* sodium tantalum oxide (NaTaO2) (P63/mmc): LDA (VWN) hole mass (harmonic mean over directions) 0.626 m_e
* ordered CuBS0.5Se1.5 (C2): GGA-PBEsol hole mass (harmonic mean over directions) 0.336 m_e, shear modulus (Hill average) 55.73 GPa, Young's modulus (Hill average) 142.6 GPa, Poisson's ratio (Hill average) 0.279, longitudinal speed of sound in a polycrystal 5.755 km/s, transverse speed of sound in a polycrystal 3.186 km/s
* B2 Mg1 S6 Sr2 (C2/m): TASK hole mass (harmonic mean over directions) 0.734 m_e
* InAl4P5 (I-4): GGA-PBEsol hole mass (harmonic mean over directions) 0.319 m_e, shear modulus (Hill average) 42.75 GPa, Young's modulus (Hill average) 109.4 GPa, elastic constant C11 130.7 GPa, elastic constant C12 53.78 GPa
* Al1 As1 Se1 Si1 (P3m1): r2SCAN+D3(BJ) hole mass (harmonic mean over directions) 0.385 m_e
* ordered Na0.5Li0.5SnBr3 (R3): LDA hole mass (harmonic mean over directions) 1.145 m_e
* Au2 Ge1 O3 (Cc): GGA-PBEsol (remark: doubtful) hole mass (harmonic mean over directions) 1.498 m_e
* ordered AlP0.2As0.6Sb0.2 (R3m): r2SCAN+D3(BJ)-ATM hole mass (harmonic mean over directions) 0.295 m_e
* potassium palladium hydride (K2PdH2) (I4/mmm): LDA hole mass (harmonic mean over directions) 1.174 m_e
* ordered AgGe0.5Si0.5S2 (Fmm2): rMS-RPBEl hole mass (harmonic mean over directions) 0.713 m_e
* Cl2 H1 K1 (R-3m): WC (remark: doubtful) hole mass (harmonic mean over directions) 2.011 m_e
* ordered Sn0.25Si0.75STe (P1): r2SCAN+D3(BJ) hole mass (harmonic mean over directions) 1.417 m_e, highest zone-centre vibration of the computed cell 561.3 cm⁻¹, energy of mixing from SiSTe and SnSTe in the P21/c structure 1.826 meV/atom
* Ag2 Se4 Si1 Zn1 (I-4): r²SCAN (remark: doubtful) hole mass (harmonic mean over directions) 0.438 m_e
* scandium hafnium niobium oxide (ScHfNbO6) (P-31c): r²SCAN hole mass (harmonic mean over directions) 1.154 m_e
* In2 Mg1 S2 Se2 (P1): LDA hole mass (harmonic mean over directions) 0.346 m_e, energy of mixing from MgIn2Se4 and MgIn2S4 in the I-4 structure 2.372 meV/atom
* lithium tin sulfide (Li2SnS3) (Imm2): LDA hole mass (harmonic mean over directions) 1.314 m_e
* Ag1 S2 Sb1 (Pnma): r2SCAN+D3(BJ)-ATM hole mass (harmonic mean over directions) 1.338 m_e
* lithium yttrium arsenide (Li3YAs2) (P-3m1): r²SCAN hole mass (harmonic mean over directions) 0.287 m_e, shear modulus (Hill average) 49.72 GPa, Young's modulus (Hill average) 116.2 GPa, elastic constant C11 133.1 GPa, elastic constant C12 25.41 GPa
* ordered Li0.5K1.5S (P-4m2): r²SCAN hole mass (harmonic mean over directions) 3.261 m_e
* CsKBi2O4 (C2): HLE16 hole mass (harmonic mean over directions) 2.700 m_e
* S4 Se4 Sn3 Zr1 (P3m1): rev-vdW-DF2 (remark: doubtful) hole mass (harmonic mean over directions) 0.514 m_e
* rubidium lithium palladium fluoride (RbLiPdF6) (P312): r2SCAN+D3(BJ)-ATM (remark: doubtful) hole mass (harmonic mean over directions) 6.634 m_e
* Ca2PtSe (R-3m): TASK (remark: doubtful) hole mass (harmonic mean over directions) 0.412 m_e
* Br1 Cl3 Cs2 I2 Sn1 (Fmm2): r²SCAN (remark: doubtful) hole mass (harmonic mean over directions) 1.029 m_e
* ordered In0.2Al0.8As0.8Sb0.2 (I-4m2): r²SCAN hole mass (harmonic mean over directions) 0.223 m_e
* Ag2CdGeSe2S2 (P1): rev-vdW-DF2 hole mass (harmonic mean over directions) 0.244 m_e
* SnPbSi2O8 (P2/m): r²SCAN hole mass (harmonic mean over directions) 1.494 m_e, shear modulus (Hill average) 116.4 GPa, Young's modulus (Hill average) 300.1 GPa, Poisson's ratio (Hill average) 0.289, longitudinal speed of sound in a polycrystal 7.568 km/s, transverse speed of sound in a polycrystal 4.123 km/s
* Cu2CrS4 (P-42m): rVV10 (remark: doubtful: the gap is so narrow that the bands may be inverted) hole mass (harmonic mean over directions) 0.823 m_e
* lithium scandium nickel silicide (LiScNiSi) (F-43m): BLYP hole mass (harmonic mean over directions) 0.412 m_e, shear modulus (Hill average) 59.98 GPa, Young's modulus (Hill average) 150.9 GPa, elastic constant C11 167.0 GPa, elastic constant C12 72.52 GPa
* thallium titanium bromide (Tl2TiBr6) (C2/m): MVS hole mass (harmonic mean over directions) 1.579 m_e
* HgHfO3 (R-3c): GGA-PBEsol hole mass (harmonic mean over directions) 3.573 m_e, shear modulus (Hill average) 70.42 GPa, Young's modulus (Hill average) 187.6 GPa, highest zone-centre vibration of the computed cell 749.9 cm⁻¹, Poisson's ratio (Hill average) 0.332, longitudinal speed of sound in a polycrystal 5.050 km/s
* Cs3Ta2BiO9 (P-3m1): GGA-PBEsol (remark: doubtful) hole mass (harmonic mean over directions) 1.364 m_e